DFT results

formula; space group; system; functional; remark; formation energy [eV per atom]
α-ruthenium(III) iodide; R-3, No. 148; two-dimensional (2D) nanosheet, 1-layer; DFT-LDA; doubtful: it includes the strain energy of another functional's geometry; -0.40
Ag6Ga4Al2Se5S7; P1, No. 1; -; SOGGA; doubtful: it includes the strain energy of another functional's geometry; -0.49
Ti2V4Pd3; Fmm2; -; optB88-vdW; doubtful: it includes the strain energy of another functional's geometry; -0.17
Ta2RuCo5; Cmmm, No. 65; -; rev-vdW-DF2; doubtful: it includes the strain energy of another functional's geometry; -0.25